DFT results

r2SCAN meta-GGA predicts that a (1 1 0) slab of Ag4Cu [C2/c] (8.7 Å thin film) has an average nearest-neighbor distance of 2.709 Å, an extent of the slab's atomic coordinates along the surface normal of 7.887 Å and a closest atom–atom distance of 2.633 Å.
BEEF-vdW predicts that Li_{Mg} (12-fold site) in Mg2Rh [P-62m] (1/18 substitution) (remark: doubtful: it includes the strain energy of another functional's geometry) has a substitution energy E_sub of 0.31 eV.
PET-MAD-S 1.6 (machine-learned potential) predicts that Sn_{Sb} (4-fold site) in Ru9Zn7Sb8 [Fm-3m] (1/8 substitution) has a substitution energy E_sub of 0.31 eV.
r2SCAN meta-GGA predicts that ZrTiGe2O8 [P2] has a cell length a of 4.638 Å, a b of 5.357 Å and a lattice parameter c of 4.911 Å.
DFT (PBEsol) gives a (1 1 0) slab of CsCl-type CsH (10.5 Å thin film) (remark: doubtful: the cell, or its vacuum, may be too small for this result) a CBM depth below vacuum of 0.72 eV.
DFT (PBEsol) predicts that a (1 1 0) slab of RhNi4 [I4/m] (11.9 Å thin film) has a N(E) within ~0.2 eV of EF of 1.600 states/eV per atom, a spin polarization P close to the Fermi level of -49.86 % and a max. atomic spin moment ms of 0.817 Bohr magnetons.
r2SCAN meta-GGA predicts that B_{i}^{0} in VW [Pm-3m] (supercell of 32 atoms) has a maximum host-atom displacement of 0.385 Å.
AM05 gives C_{B} in AlB2-type ScB2 (1/16 substitution) (remark: doubtful: it includes the strain energy of another functional's geometry) a substitution energy E_sub of 0.42 eV.
HSE06 hybrid DFT predicts that a (1 1 0) slab of W5As4 [I4/m] (20.3 Å thin film) (remark: doubtful: it includes the strain energy of another functional's geometry) has a surface formation energy of 1.15 J m⁻².
DFT (PBEsol) gives Ga_{Si}^{0} (4-fold site) in Ba2GaAl4Si3 [P-4m2] (40-atom simulation cell, with respect to the elemental phases) an energy of formation of -0.32 eV.
r2SCAN meta-GGA predicts that Mg14YSn [Amm2] has a cell length a of 10.38 Å, a b of 6.320 Å and a lattice parameter c of 11.34 Å.
TASK predicts that Be3Mn4Si3O12Se [P-43n] (remark: not the ground state) has a max. atomic spin moment ms of 4.613 Bohr magnetons.
BLYP gives a (0 1 0) slab of BaAg5Zn2 [Immm] (11.4 Å thin film) (remark: doubtful) a N(E) within ~0.2 eV of EF of 0.384 states/eV per atom.
PET-OMAD-S (machine-learned potential) predicts that a (0 0 1) slab of HgSe [Pmmn] (6.4 Å thin film) has a surface formation energy of 0.29 J m⁻².
HSE06 hybrid DFT predicts that K_{Cs} (4-fold site) in Cs4In2S5 [P-1] (1/16 substitution) has a calculated maximum gap around the Fermi energy of 3.275 eV and a calculated HOMO-LUMO gap of 3.275 eV.
HSE06 hybrid DFT predicts that a (1 0 0) slab of Ti2TaAl9 [C2/m] (20.5 Å thin film) has a N(E) within ~0.2 eV of EF of 0.324 states/eV per atom.